TiVCr2N4 (Pmm2, #25) (P = 1.5 GPa) was studied in PET-OMat-S (machine-learned potential), where its average volume per atom equals 8.8 Å³ per atom.